Simulation summary

An unsupported (111) film with a thickness of 3.07 nm, made of CoSi2 (space group Fm-3m) (30 atomic layers, both faces Si-terminated and cut 0.77 Å above the next Co layer, with 8.2 F atoms/nm² adsorbed in an ordered layer on the top face, 300 K, current along [10-1]) was studied in PBEsol on rescaled r2SCAN geometries (remark: not checked against measurements), where its ballistic electrical conductance per unit width with a rigid -0.2 eV shift of the Fermi level equals 31.3 G₀/nm, its ballistic electrical conductance per unit width with a rigid -0.1 eV shift of the Fermi level equals 30.2 G₀/nm, its ballistic electrical conductance per unit width with a rigid +0.1 eV shift of the Fermi level equals 25.9 G₀/nm and its ballistic electrical conductance per unit width with a rigid +0.2 eV shift of the Fermi level equals 23.7 G₀/nm.
an isolated pair of neutral Al and Se atoms (lowest electronic state found, relative to the separate atoms) was studied in scalar-relativistic Hartree-Fock (remark: not checked against measurements), where its interaction energy ΔE_int at 0.2 Å equals 8436.2 eV, its interaction energy ΔE_int at 0.25 Å equals 5287.8 eV, its interaction energy ΔE_int at 0.3 Å equals 3455.4 eV, its interaction energy ΔE_int at 0.35 Å equals 2339.3 eV, its interaction energy ΔE_int at 0.4 Å equals 1646.8 eV and its interaction energy ΔE_int at 0.45 Å equals 1203.1 eV.
Bis(tert-butylimido)bis(dimethylamido)molybdenum adsorbed on a full inhibitor layer of (dimethylamino)trimethylsilane (bound by SiMe3(NMe2) → SiC5H14N* + ½ H2; 2.0 per nm²), less one molecule per cell, on bare (110) face of tungsten (1.48 nm² cell) was studied in transition-state theory on optB88-vdW//r2SCAN+rVV10 (remark: not checked against measurements; the inhibitors move aside, over an unknown barrier; with estimated vibrations), where its Arrhenius activation energy of molecular desorption at 250 °C equals 3.14 eV, its log10 of the rate constant for non-dissociative desorption in s⁻¹ at 150 °C equals -13.9, its log10 of the rate constant for non-dissociative desorption in s⁻¹ at 250 °C equals -6.7 and its log10 of the rate constant for non-dissociative desorption in s⁻¹ at 350 °C equals -1.9.
the reactant complex of the gas-phase protolysis Ir(acac)(cod) + HI → Ir(cod)I + Hacac (singlet; Hacac: acetylacetone (enol), acac: acetylacetonate, cod: 1,5-cyclooctadiene) was studied in PW6B95-D3(BJ)//ωB97X-D3(BJ) (remark: not checked against measurements), where its enthalpy relative to the separated reactants at 298 K equals -49.4 kJ/mol.
rutile TiO2 with 2 Ti replaced by Y and 1 oxygen vacancy in a supercell of 12 formula units (lowest arrangement found, stress-free, space group P1, the ideal rutile cell's axes a ≤ b) was studied in r2SCAN+rVV10 (remark: not checked against measurements; the rutile cell can't hold a distortion that may lower it; functionals disagree on whether it's polar; the soft mode is very sensitive to the pseudopotentials; the cell is polar, so this may be a frozen ferroelectric's response; undoped rutile TiO2 comes out much too soft; includes local shifts around the defects), where its ionic polarization calculated from formal charges equals 8.9 μC/cm2.
Within PBEsol (partly with r2SCAN force constants) + T-matrix and Boltzmann transport, Be replacing Mg in rock-salt MgO (neutral, Be relaxed off the site, 1e20 defects/cm³) (remark: the same calculation in r2SCAN missed its lab check) is found to have a lattice contribution to thermal conductivity at 300 K including boundary scattering with L_b = 20 nm of 17.0 W m⁻¹ K⁻¹, a lattice contribution to thermal conductivity at 300 K including boundary scattering with L_b = 100 nm of 26.4 W m⁻¹ K⁻¹ and a lattice contribution to thermal conductivity at 300 K including boundary scattering with L_b = 1000 nm of 35.2 W m⁻¹ K⁻¹.
Within binary-encounter-Bethe (BEB) theory on Hartree-Fock orbitals with an ωB97M-V threshold, gaseous BClI (name: chloroiodoboron) (remark: not checked against measurements) is found to have an electron-impact ionisation rate coefficient for Maxwellian electrons at kT = 2 eV of 4.8e-16 m³/s, an electron-impact ionisation rate coefficient for Maxwellian electrons at kT = 3 eV of 3.2e-15 m³/s, an electron-impact ionisation rate coefficient for Maxwellian electrons at kT = 5 eV of 1.8e-14 m³/s and an electron-impact ionisation rate coefficient for Maxwellian electrons at kT = 10 eV of 8.3e-14 m³/s.
Within PBEsol + Landauer transport, the 31° asymmetrical (-1 1 -5)//(2 -1 4) grain boundary in TiSi2 (C54) (with a the shortest axis and c the longest) (remark: the same calculation in r2SCAN missed its lab check on pure metals' clean boundaries) is found to have a resistance-area product of 2.08 fΩ m², a mean electron reflectance with the (-1 1 -5) grain as the incident side of 53.7 %, a mean electron reflectance with the (2 -1 4) grain as the incident side of 56.4 % and a Landauer conductance per unit cross-sectional area of 0.2644 ×10¹⁵ S/m².